DFT results

* Cs2PtP2 in Cmcm: DFT-PBE formation enthalpy -0.57 eV per atom
* KNaWO2F4 in P4/nmm: DFT (r2SCAN) formation enthalpy -2.71 eV per atom
* Tl2Cu3Pd2PtO8 in Pmm2: r2SCAN+rVV10 formation enthalpy -0.64 eV per atom
* V3Ge2Si4 in I4/mmm: DFT (r2SCAN) formation enthalpy -0.27 eV per atom
* Ti6RhSb in Pm-3: DFT-PBE formation enthalpy -0.40 eV per atom
* α-Zr2N2S: DFT-PBE formation enthalpy -1.69 eV per atom
* KNb2O5 in P21/m: DFT (r2SCAN) formation enthalpy -2.73 eV per atom
* NaBaNbO4 in P-3m1: DFT-PBE formation enthalpy -2.55 eV per atom